DFT results

CdTe/Zn0.3125Mg0.6875Te on CdTe(001) | HSE06 + spin-orbit coupling | conduction-band offset (Zn$_{0.3125}$Mg$_{0.6875}$Te minus CdTe) 0.737 eV | valence-band offset (CdTe minus Zn$_{0.3125}$Mg$_{0.6875}$Te) 0.383 eV | computed E$_g$(CdTe) 1.27 eV | computed E$_g$(Zn$_{0.3125}$Mg$_{0.6875}$Te) 2.39 eV
Ge/Si0.75Ge0.25 on Si(001) | HSE06 + spin-orbit coupling | conduction-band offset (Si$_{0.75}$Ge$_{0.25}$ minus Ge) -0.316 eV | valence-band offset (Ge minus Si$_{0.75}$Ge$_{0.25}$) 0.796 eV | computed E$_g$(Ge) 0.455 eV | computed E$_g$(Si$_{0.75}$Ge$_{0.25}$) 0.935 eV
junction between Zn$_x$Mg$_{1-x}$Se (x = 0.9375) and AlAs on a (110) GaAs substrate | HSE06 + spin-orbit coupling (remark: this method failed a lab check: barrier for electrons) | conduction-band offset (AlAs minus Zn$_{0.9375}$Mg$_{0.0625}$Se) 0.183 eV
junction between In$_{0.3125}$Ga$_{0.6875}$As$_{0.125}$Sb$_{0.875}$ and AlAs$_{1-x}$Sb$_x$ (x = 0.75) on a (001) GaSb substrate | HSE06 + spin-orbit coupling | conduction-band offset (AlAs$_{0.25}$Sb$_{0.75}$ minus In$_{0.3125}$Ga$_{0.6875}$As$_{0.125}$Sb$_{0.875}$) 0.519 eV | valence-band offset (In$_{0.3125}$Ga$_{0.6875}$As$_{0.125}$Sb$_{0.875}$ minus AlAs$_{0.25}$Sb$_{0.75}$) 0.528 eV | computed E$_g$(In$_{0.3125}$Ga$_{0.6875}$As$_{0.125}$Sb$_{0.875}$) 0.333 eV | computed E$_g$(AlAs$_{0.25}$Sb$_{0.75}$) 1.38 eV
junction between InP and Ge on a (110) In$_{0.75}$Ga$_{0.25}$P substrate | HSE06 + spin-orbit coupling (remark: this method failed a lab check: barrier for electrons) | conduction-band offset (Ge minus InP) -0.237 eV; vs measured: the interface of Ge with InP: conduction band offset 0.04 eV (Ge's edge is the higher, (110) face, amorphous Ge on InP(110), photoemission)
In0.1875Ga0.8125Sb/In0.4375Al0.5625As0.75Sb0.25 on GaSb(001) | HSE06 + spin-orbit coupling | conduction-band offset (In$_{0.4375}$Al$_{0.5625}$As$_{0.75}$Sb$_{0.25}$ minus In$_{0.1875}$Ga$_{0.8125}$Sb) -0.0901 eV | valence-band offset (In$_{0.1875}$Ga$_{0.8125}$Sb minus In$_{0.4375}$Al$_{0.5625}$As$_{0.75}$Sb$_{0.25}$) 0.638 eV | computed E$_g$(In$_{0.1875}$Ga$_{0.8125}$Sb) 0.425 eV | computed E$_g$(In$_{0.4375}$Al$_{0.5625}$As$_{0.75}$Sb$_{0.25}$) 0.973 eV
junction between AlP and Al$_x$Ga$_{1-x}$As (x = 0.5) on a (001) GaAs substrate | HSE06 + spin-orbit coupling | conduction-band offset (Al$_{0.5}$Ga$_{0.5}$As minus AlP) 0.708 eV | valence-band offset (AlP minus Al$_{0.5}$Ga$_{0.5}$As) -0.638 eV | computed E$_g$(AlP) 1.89 eV | computed E$_g$(Al$_{0.5}$Ga$_{0.5}$As) 1.96 eV
junction between Zn$_x$Cd$_{1-x}$Te (x = 0.0625) and MgTe on a (001) Zn$_{0.1875}$Cd$_{0.8125}$Te substrate | HSE06 + spin-orbit coupling | conduction-band offset (MgTe minus Zn$_{0.0625}$Cd$_{0.9375}$Te) 0.990 eV | valence-band offset (Zn$_{0.0625}$Cd$_{0.9375}$Te minus MgTe) 0.736 eV | computed E$_g$(Zn$_{0.0625}$Cd$_{0.9375}$Te) 1.28 eV | computed E$_g$(MgTe) 3.01 eV
junction between In$_x$Ga$_{1-x}$N (x = 0.125) and In$_x$Ga$_{1-x}$N (x = 0.375) on a (10$\bar{1}$0) In$_{0.125}$Ga$_{0.875}$N substrate | HSE06 + spin-orbit coupling | conduction-band offset (In$_{0.375}$Ga$_{0.625}$N minus In$_{0.125}$Ga$_{0.875}$N) -0.500 eV | computed E$_g$(In$_{0.125}$Ga$_{0.875}$N) 2.70 eV | computed E$_g$(In$_{0.375}$Ga$_{0.625}$N) 1.98 eV
In0.5Ga0.5As/In0.25Al0.1875Ga0.5625As0.75Sb0.25 on InP(001) | HSE06 + spin-orbit coupling | conduction-band offset (In$_{0.25}$Al$_{0.1875}$Ga$_{0.5625}$As$_{0.75}$Sb$_{0.25}$ minus In$_{0.5}$Ga$_{0.5}$As) 0.342 eV | valence-band offset (In$_{0.5}$Ga$_{0.5}$As minus In$_{0.25}$Al$_{0.1875}$Ga$_{0.5625}$As$_{0.75}$Sb$_{0.25}$) -0.151 eV | computed E$_g$(In$_{0.5}$Ga$_{0.5}$As) 0.652 eV | computed E$_g$(In$_{0.25}$Al$_{0.1875}$Ga$_{0.5625}$As$_{0.75}$Sb$_{0.25}$) 0.843 eV
PbTiO3/KTa0.5Sb0.5O3 on Sr0.5Pb0.5Hf0.5Ti0.5O3(001) | a dielectric-dependent hybrid + spin-orbit coupling (remark: this method failed a lab check: barrier for electrons) | conduction-band offset (KTa$_{0.5}$Sb$_{0.5}$O$_3$ minus PbTiO$_3$) 0.953 eV
junction between GaSb and In$_x$Al$_{1-x}$As (x = 0.875) on a (001) In$_{0.875}$Al$_{0.125}$As substrate | HSE06 + spin-orbit coupling | conduction-band offset (In$_{0.875}$Al$_{0.125}$As minus GaSb) -0.806 eV | valence-band offset (GaSb minus In$_{0.875}$Al$_{0.125}$As) 0.718 eV | computed E$_g$(GaSb) 0.655 eV | computed E$_g$(In$_{0.875}$Al$_{0.125}$As) 0.567 eV
junction between In$_x$Ga$_{1-x}$As (x = 0.4375) and In$_{0.375}$Ga$_{0.625}$As$_{0.625}$P$_{0.375}$ on a (001) In$_{0.5}$Al$_{0.5}$As substrate | HSE06 + spin-orbit coupling | conduction-band offset (In$_{0.375}$Ga$_{0.625}$As$_{0.625}$P$_{0.375}$ minus In$_{0.4375}$Ga$_{0.5625}$As) 0.200 eV | valence-band offset (In$_{0.4375}$Ga$_{0.5625}$As minus In$_{0.375}$Ga$_{0.625}$As$_{0.625}$P$_{0.375}$) 0.0435 eV | computed E$_g$(In$_{0.4375}$Ga$_{0.5625}$As) 0.645 eV | computed E$_g$(In$_{0.375}$Ga$_{0.625}$As$_{0.625}$P$_{0.375}$) 0.888 eV
junction between In$_{0.1875}$Ga$_{0.8125}$As$_{0.5625}$P$_{0.4375}$ and In$_{0.125}$Al$_{0.875}$As$_{0.0625}$P$_{0.9375}$ on a (001) GaAs substrate | HSE06 + spin-orbit coupling | conduction-band offset (In$_{0.125}$Al$_{0.875}$As$_{0.0625}$P$_{0.9375}$ minus In$_{0.1875}$Ga$_{0.8125}$As$_{0.5625}$P$_{0.4375}$) -0.249 eV | valence-band offset (In$_{0.1875}$Ga$_{0.8125}$As$_{0.5625}$P$_{0.4375}$ minus In$_{0.125}$Al$_{0.875}$As$_{0.0625}$P$_{0.9375}$) 0.674 eV | computed E$_g$(In$_{0.1875}$Ga$_{0.8125}$As$_{0.5625}$P$_{0.4375}$) 1.52 eV | computed E$_g$(In$_{0.125}$Al$_{0.875}$As$_{0.0625}$P$_{0.9375}$) 1.95 eV
junction between Al$_x$Ga$_{1-x}$As (x = 0.1875) and In$_{0.5625}$Ga$_{0.4375}$As$_{0.0625}$P$_{0.9375}$ on a (001) GaAs substrate | HSE06 + spin-orbit coupling | conduction-band offset (In$_{0.5625}$Ga$_{0.4375}$As$_{0.0625}$P$_{0.9375}$ minus Al$_{0.1875}$Ga$_{0.8125}$As) -0.0608 eV | valence-band offset (Al$_{0.1875}$Ga$_{0.8125}$As minus In$_{0.5625}$Ga$_{0.4375}$As$_{0.0625}$P$_{0.9375}$) 0.293 eV | computed E$_g$(Al$_{0.1875}$Ga$_{0.8125}$As) 1.53 eV | computed E$_g$(In$_{0.5625}$Ga$_{0.4375}$As$_{0.0625}$P$_{0.9375}$) 1.77 eV
junction between Si$_{0.5625}$Ge$_{0.40625}$Sn$_{0.03125}$ and Si$_{1-x}$Ge$_x$ (x = 0.03125) on a (001) Si substrate | HSE06 + spin-orbit coupling | conduction-band offset (Si$_{0.96875}$Ge$_{0.03125}$ minus Si$_{0.5625}$Ge$_{0.40625}$Sn$_{0.03125}$) -0.123 eV | valence-band offset (Si$_{0.5625}$Ge$_{0.40625}$Sn$_{0.03125}$ minus Si$_{0.96875}$Ge$_{0.03125}$) 0.501 eV | computed E$_g$(Si$_{0.5625}$Ge$_{0.40625}$Sn$_{0.03125}$) 0.719 eV | computed E$_g$(Si$_{0.96875}$Ge$_{0.03125}$) 1.10 eV
junction between In$_{0.3125}$Ga$_{0.6875}$As$_{0.4375}$P$_{0.5625}$ and In$_x$Al$_{1-x}$P (x = 0.5) on a (001) GaAs substrate | HSE06 + spin-orbit coupling | conduction-band offset (In$_{0.5}$Al$_{0.5}$P minus In$_{0.3125}$Ga$_{0.6875}$As$_{0.4375}$P$_{0.5625}$) 0.124 eV | valence-band offset (In$_{0.3125}$Ga$_{0.6875}$As$_{0.4375}$P$_{0.5625}$ minus In$_{0.5}$Al$_{0.5}$P) 0.534 eV | computed E$_g$(In$_{0.3125}$Ga$_{0.6875}$As$_{0.4375}$P$_{0.5625}$) 1.54 eV | computed E$_g$(In$_{0.5}$Al$_{0.5}$P) 2.20 eV
junction between In$_x$Ga$_{1-x}$As (x = 0.125) and In$_{0.5625}$Al$_{0.3125}$Ga$_{0.125}$P on a (001) In$_{0.125}$Ga$_{0.875}$As substrate | HSE06 + spin-orbit coupling | conduction-band offset (In$_{0.5625}$Al$_{0.3125}$Ga$_{0.125}$P minus In$_{0.125}$Ga$_{0.875}$As) 0.494 eV | valence-band offset (In$_{0.125}$Ga$_{0.875}$As minus In$_{0.5625}$Al$_{0.3125}$Ga$_{0.125}$P) 0.635 eV | computed E$_g$(In$_{0.125}$Ga$_{0.875}$As) 1.05 eV | computed E$_g$(In$_{0.5625}$Al$_{0.3125}$Ga$_{0.125}$P) 2.18 eV
junction between GaAs$_{1-x}$Sb$_x$ (x = 0.625) and AlAs on a (110) In$_{0.145}$Al$_{0.855}$As substrate | HSE06 + spin-orbit coupling | conduction-band offset (AlAs minus GaAs$_{0.375}$Sb$_{0.625}$) 0.0610 eV | valence-band offset (GaAs$_{0.375}$Sb$_{0.625}$ minus AlAs) 1.31 eV | computed E$_g$(GaAs$_{0.375}$Sb$_{0.625}$) 0.578 eV | computed E$_g$(AlAs) 1.95 eV
LaYO3/BiLuO3 on LaYO3(001) | a dielectric-dependent hybrid + spin-orbit coupling (remark: this method failed a lab check: barrier for electrons) | conduction-band offset (BiLuO$_3$ minus LaYO$_3$) -2.47 eV
junction between Hg$_{0.625}$Zn$_{0.375}$S$_{0.8125}$Te$_{0.1875}$ and Zn$_{0.0625}$Cd$_{0.625}$Mg$_{0.3125}$S on a (001) Zn$_{0.0625}$Cd$_{0.9375}$S substrate | HSE06 + spin-orbit coupling | conduction-band offset (Zn$_{0.0625}$Cd$_{0.625}$Mg$_{0.3125}$S minus Hg$_{0.625}$Zn$_{0.375}$S$_{0.8125}$Te$_{0.1875}$) 0.870 eV | valence-band offset (Hg$_{0.625}$Zn$_{0.375}$S$_{0.8125}$Te$_{0.1875}$ minus Zn$_{0.0625}$Cd$_{0.625}$Mg$_{0.3125}$S) 0.968 eV | computed E$_g$(Hg$_{0.625}$Zn$_{0.375}$S$_{0.8125}$Te$_{0.1875}$) 0.883 eV | computed E$_g$(Zn$_{0.0625}$Cd$_{0.625}$Mg$_{0.3125}$S) 2.72 eV
junction between InAs and In$_{0.3125}$Ga$_{0.6875}$As$_{0.75}$Sb$_{0.25}$ on a (001) InP substrate | HSE06 + spin-orbit coupling | conduction-band offset (In$_{0.3125}$Ga$_{0.6875}$As$_{0.75}$Sb$_{0.25}$ minus InAs) 0.301 eV | valence-band offset (InAs minus In$_{0.3125}$Ga$_{0.6875}$As$_{0.75}$Sb$_{0.25}$) -0.125 eV | computed E$_g$(InAs) 0.319 eV | computed E$_g$(In$_{0.3125}$Ga$_{0.6875}$As$_{0.75}$Sb$_{0.25}$) 0.495 eV
junction between ZnO and Mg$_x$Zn$_{1-x}$O (x = 0.375) on a (10$\bar{1}$0) ZnO substrate | HSE06 + spin-orbit coupling | conduction-band offset (Mg$_{0.375}$Zn$_{0.625}$O minus ZnO) 0.490 eV | computed E$_g$(ZnO) 2.47 eV | computed E$_g$(Mg$_{0.375}$Zn$_{0.625}$O) 3.31 eV
junction between InAs and Al$_{0.625}$Ga$_{0.375}$As$_{0.125}$Sb$_{0.875}$ on a (001) InP substrate | HSE06 + spin-orbit coupling | conduction-band offset (Al$_{0.625}$Ga$_{0.375}$As$_{0.125}$Sb$_{0.875}$ minus InAs) 1.10 eV | valence-band offset (InAs minus Al$_{0.625}$Ga$_{0.375}$As$_{0.125}$Sb$_{0.875}$) -0.364 eV | computed E$_g$(InAs) 0.319 eV | computed E$_g$(Al$_{0.625}$Ga$_{0.375}$As$_{0.125}$Sb$_{0.875}$) 1.05 eV
junction between In$_x$Ga$_{1-x}$As (x = 0.1875) and In$_x$Al$_{1-x}$P (x = 0.5) on a (001) GaAs substrate | HSE06 + spin-orbit coupling | conduction-band offset (In$_{0.5}$Al$_{0.5}$P minus In$_{0.1875}$Ga$_{0.8125}$As) 0.324 eV | valence-band offset (In$_{0.1875}$Ga$_{0.8125}$As minus In$_{0.5}$Al$_{0.5}$P) 0.841 eV | computed E$_g$(In$_{0.1875}$Ga$_{0.8125}$As) 1.03 eV | computed E$_g$(In$_{0.5}$Al$_{0.5}$P) 2.20 eV
junction between In$_{0.3125}$Ga$_{0.6875}$As$_{0.0625}$Sb$_{0.9375}$ and Al$_{0.875}$Ga$_{0.125}$As$_{0.0625}$Sb$_{0.9375}$ on a (001) GaSb substrate | HSE06 + spin-orbit coupling | conduction-band offset (Al$_{0.875}$Ga$_{0.125}$As$_{0.0625}$Sb$_{0.9375}$ minus In$_{0.3125}$Ga$_{0.6875}$As$_{0.0625}$Sb$_{0.9375}$) 0.624 eV | valence-band offset (In$_{0.3125}$Ga$_{0.6875}$As$_{0.0625}$Sb$_{0.9375}$ minus Al$_{0.875}$Ga$_{0.125}$As$_{0.0625}$Sb$_{0.9375}$) 0.508 eV | computed E$_g$(In$_{0.3125}$Ga$_{0.6875}$As$_{0.0625}$Sb$_{0.9375}$) 0.311 eV | computed E$_g$(Al$_{0.875}$Ga$_{0.125}$As$_{0.0625}$Sb$_{0.9375}$) 1.44 eV
junction between In$_x$Ga$_{1-x}$As (x = 0.3125) and AlAs$_{1-x}$Sb$_x$ (x = 0.25) on a (001) In$_{0.25}$Al$_{0.75}$As substrate | HSE06 + spin-orbit coupling | conduction-band offset (AlAs$_{0.75}$Sb$_{0.25}$ minus In$_{0.3125}$Ga$_{0.6875}$As) 0.603 eV | valence-band offset (In$_{0.3125}$Ga$_{0.6875}$As minus AlAs$_{0.75}$Sb$_{0.25}$) 0.208 eV | computed E$_g$(In$_{0.3125}$Ga$_{0.6875}$As) 0.801 eV | computed E$_g$(AlAs$_{0.75}$Sb$_{0.25}$) 1.61 eV
BaTiO3/K0.5Ag0.5TaO3 on SrTiO3(001) | a dielectric-dependent hybrid + spin-orbit coupling (remark: this method failed a lab check: barrier for electrons) | conduction-band offset (K$_{0.5}$Ag$_{0.5}$TaO$_3$ minus BaTiO$_3$) 0.231 eV
junction between Ge and Si$_{1-x}$Ge$_x$ (x = 0.875) on a (001) Si$_{0.5}$Ge$_{0.5}$ substrate | HSE06 + spin-orbit coupling | conduction-band offset (Si$_{0.125}$Ge$_{0.875}$ minus Ge) -0.0340 eV | valence-band offset (Ge minus Si$_{0.125}$Ge$_{0.875}$) 0.130 eV | computed E$_g$(Ge) 0.681 eV | computed E$_g$(Si$_{0.125}$Ge$_{0.875}$) 0.777 eV
junction between Hg$_x$Cd$_{1-x}$Te (x = 0.6875) and Cd$_{0.875}$Mg$_{0.125}$Se$_{0.375}$Te$_{0.625}$ on a (001) CdTe substrate | HSE06 + spin-orbit coupling | conduction-band offset (Cd$_{0.875}$Mg$_{0.125}$Se$_{0.375}$Te$_{0.625}$ minus Hg$_{0.6875}$Cd$_{0.3125}$Te) 0.656 eV | valence-band offset (Hg$_{0.6875}$Cd$_{0.3125}$Te minus Cd$_{0.875}$Mg$_{0.125}$Se$_{0.375}$Te$_{0.625}$) 0.473 eV | computed E$_g$(Hg$_{0.6875}$Cd$_{0.3125}$Te) 0.105 eV | computed E$_g$(Cd$_{0.875}$Mg$_{0.125}$Se$_{0.375}$Te$_{0.625}$) 1.23 eV
junction between In$_{0.1875}$Ga$_{0.8125}$As$_{0.5625}$P$_{0.4375}$ and Al$_x$Ga$_{1-x}$As (x = 0.5625) on a (001) GaAs substrate | HSE06 + spin-orbit coupling | conduction-band offset (Al$_{0.5625}$Ga$_{0.4375}$As minus In$_{0.1875}$Ga$_{0.8125}$As$_{0.5625}$P$_{0.4375}$) 0.276 eV | valence-band offset (In$_{0.1875}$Ga$_{0.8125}$As$_{0.5625}$P$_{0.4375}$ minus Al$_{0.5625}$Ga$_{0.4375}$As) 0.158 eV | computed E$_g$(In$_{0.1875}$Ga$_{0.8125}$As$_{0.5625}$P$_{0.4375}$) 1.52 eV | computed E$_g$(Al$_{0.5625}$Ga$_{0.4375}$As) 1.96 eV
In0.0625Al0.9375As/In0.125Ga0.875As0.125Sb0.875 on InP(001) | HSE06 + spin-orbit coupling | conduction-band offset (In$_{0.125}$Ga$_{0.875}$As$_{0.125}$Sb$_{0.875}$ minus In$_{0.0625}$Al$_{0.9375}$As) 0.0742 eV | valence-band offset (In$_{0.0625}$Al$_{0.9375}$As minus In$_{0.125}$Ga$_{0.875}$As$_{0.125}$Sb$_{0.875}$) -1.22 eV | computed E$_g$(In$_{0.0625}$Al$_{0.9375}$As) 1.66 eV | computed E$_g$(In$_{0.125}$Ga$_{0.875}$As$_{0.125}$Sb$_{0.875}$) 0.517 eV